{"formula": "CaMg3C8", "sg": "Immm, no. 71", "xc": "AM05", "remark": "doubtful: it includes the strain energy of another functional's geometry", "energy relative to the composition-weighted average of MgC2 and CaC2 in their P42/mnm forms [meV/atom]": 30.08}
{"formula": "CaMgC4", "sg": "Cmmm, no. 65", "xc": "HSE06 hybrid DFT", "remark": "doubtful: it includes the strain energy of another functional's geometry", "energy relative to the composition-weighted average of MgC2 and CaC2 in their P42/mnm forms [meV/atom]": 10.20}
{"formula": "Ca3MgC8", "sg": "Immm, no. 71", "xc": "PET-OMAD-S (machine-learned potential)", "remark": "doubtful: the cell and its end members may not have kept one structure", "energy relative to the composition-weighted average of MgC2 and CaC2 in their P42/mnm forms [meV/atom]": 30.99}